DFT results

rhombohedral Mn2Se3 [No. 167] by PBEsol → V/N 18 Å^3/atom
tetragonal CaTiO3, +1.5% shear deformation between [100] and [001] by r²SCAN0 → calculated minimum direct energy gap 4.921 eV; vs expt.: unstrained CaTiO3 (orthorhombic perovskite, Pnma): smallest direct gap = 3.5 eV (Gamma-Gamma, approximate)
monoclinic LaMoN3 [No. 11], (001) plane strained biaxially by -1% by r2SCAN (remark: doubtful) → hole effective mass mh* harmonically averaged over directions 1.452 m_e
monoclinic C4H6O2 [No. 14], P = 1.5 GPa by rMS-RPBEl (remark: doubtful) → electron effective mass 6.89 m_e